Calculated properties

the gas-phase reaction SiH3I → SiH2 + HI | transition-state theory on CCSD(T)//PBE0-D3(BJ) with Lindemann falloff (remark: the same calculation in ωB97M-V missed its lab check on main-group rates; the saddle lies below the separated products) | log₁₀ of the unimolecular rate constant k_uni (s⁻¹) at 300 °C in 100 Pa of N2: -13.5
gas-phase ion-pair formation e⁻ + Zn(NEt2) → Zn⁺ + NEt2⁻ + e⁻ | CCSD(T)//ωB97X-D3(BJ) (remark: not checked against measurements) | thermochemical threshold Eth(0 K): 9.29 eV
In2O3 with an amorphous structure, O atom (bonded to 3 In; 3.05 Å from the defect) at an O vacancy (charge 0; the missing O was bonded to 4 In; nearest metals In at 1.6 Å, In at 2.1 Å, In at 2.1 Å and In at 2.7 Å) | r2SCAN meta-GGA (remark: such values missed their lab check; a learned potential made the glass; it may ionize in a larger cell) | C_Q(¹⁷O): 5.01 MHz | asymmetry parameter η of the electric field gradient tensor: 0.55
amorphous InGaZnO4 (cooled at 270 K/ps), O atom (bonded to 1 In, 2 Ga and 1 Zn at 1.91 to 2.15 Å), defect-free, quenched sample 6 | r2SCAN with semicore states (remark: such values missed their lab check; a learned potential made the glass) | C_Q(¹⁷O): -2.59 MHz
an N vacancy near the interface of SiO2 on Si3N4, 5.0 Å into the amorphous Si3N4 from interface 2, at a site bonded to 3 Si | TASK (remark: one site in one model; the glass itself may hold the carrier; not converged with the cell's size; the same calculation in HSE06 missed its lab check) | -1/-2 trap level above the valence band edge of amorphous Si3N4: 3.85 eV | -2/-3 trap level above the valence band edge of amorphous Si3N4: 4.28 eV
a shorted capacitor of polar (Pca21) Hf0.5Zr0.5O2 (001) between W(110) electrodes, 8 cation planes thick, ordered alloy, bcc W strained to fit the film, abrupt single-domain model, polarization counted from cubic fluorite, with 1/2 O removed and 1/2 N added for each outermost cation at its top interface, polarized toward the top interface | r2SCAN+rVV10 (remark: not checked against measurements; includes any change in the interface's reconstruction) | energy change from the stoichiometric interface (relative to O2 and N2 at 0 K, uncorrected): 2.11 eV per O replaced
one Bi atom on free-standing monolayer 1H-MoSe2 with two Se vacancies, one in each face and as close as they can be, where it lands, in a periodic sheet of 79 atoms | r2SCAN+rVV10 | highest occupied level relative to vacuum on the atom side: -5.27 eV | energy of the lowest unoccupied state referenced to the atom-side vacuum level: -4.91 eV
an isolated pair of neutral Fe and Cs atoms, lowest electronic state found, relative to the separate atoms | scalar-relativistic LDA (remark: not checked against measurements) | pair interaction energy at an interatomic distance of 2.2 Å: -0.781 eV | pair interaction energy at an interatomic distance of 2.4 Å: -1.145 eV | pair interaction energy at an interatomic distance of 2.6 Å: -1.358 eV
isolated neutral Cr–I diatomic system, lowest state found, impact parameter b = 0, vs. Ecm | scalar-relativistic r2SCAN (remark: not checked against measurements) | r_min at 1 eV: 1.928 Å | r_min at 3 eV: 1.841 Å | r_min at 10 eV: 1.660 Å | r_min at 30 eV: 1.424 Å | r_min at 100 eV: 1.131 Å | r_min at 300 eV: 0.870 Å
ruthenium-containing Σ = 13 (510)[001] symmetrical tilt boundary in body-centred cubic Mo, solute concentration per unit boundary area: 1.32 nm⁻² | r2SCAN meta-GGA (remark: this method missed its lab check) | minimum segregation energy over all sites, relative to the most stable bulk Mo site (negative if bound): -0.91 eV
bare Ru(0001), Ru atom (bonded to 8 C, and to 3 Ru of the surface) of intact adsorbed RuCp2, coverage 0.99 per nm² | r2SCAN+rVV10 (remark: partly dissociated, with a bond stretched by over 18%; at best metastable, as a reacted form is lower) | minimum bond distance r_min(Ru–C): 2.15 Å | longest Ru–C bond length: 2.52 Å | shortest bond length Ru-Ru (to the surface): 2.71 Å | longest bond length Ru-Ru (to the surface): 2.80 Å | height above the topmost non-hydrogen atom of the adsorbate-free surface: 2.3 Å
lone Mo atom on a substrate-free pristine 1H-TaS2 single layer, activated state for permeation through the membrane | rev-vdW-DF2 | sheet distortion energy (E_dist): 5.71 eV
LiNbO3-type lithium metatantalate, Cl(i) | r2SCAN with HSE06 band edges (remark: a lower state may be missing) | no-phonon line energy for electron trapping by the defect in charge state 0: 3.23 eV | Franck–Condon relaxation energy on electron trapping by the 0 charge state: 1.79 eV | mean phonon energy of the q → q − 1 electron-capture transition with q = 0: 48 meV | S (Huang–Rhys, lower bound) for e⁻ capture at q = 0: 36.8 | classical CC-diagram barrier to nonradiative electron trapping by a defect of charge 0: 0.29 eV | emission bandwidth at 300 K for electron capture by a center of charge 0: 0.81 eV
baddeleyite-type hafnium(IV) oxide, Ag(Hf), spin state with total moment 0 μB for defect charge -1 and 1 μB for defect charge -2 | DD-r2SCAN (remark: the host also self-traps holes; such values missed their lab check) | FWHM at 0 K of the luminescence from hole capture by a centre of charge -2: 0.49 eV
porous organosilicate glass (SiCOH) with two methyl groups to three Si (modelled as Si27C18O45H54), one NH3 molecule, at one cell's bottleneck, centred 2.65 Å from the nearest atom of the undisturbed glass, closest contact N to H 2.60 Å | transition-state theory on r2SCAN+rVV10 (remark: not checked against measurements; the glass is a bond-switching model; uncertain by an order of magnitude or more; a real film may be far more permeable) | log10 P at 25 °C for that cell (dilute-gas permeability P in mol/(m·s·Pa)): -10.8 | log10 P at 200 °C for that cell (dilute-gas permeability P in mol/(m·s·Pa)): -11.8 | log10 P at 400 °C for that cell (dilute-gas permeability P in mol/(m·s·Pa)): -12.2
wurtzite-type ZnO with magnesium substituted on 66.7% of the cation sites, fully relaxed, single Mg32Zn16O48 SQS | DFT-LDA (remark: not checked against measurements) | kt^2: 20.6 %